DFT results

crystal, space group, functional, volume [Å³/atom]
Hf2AlNaO6, R3, PBEsol, 11.5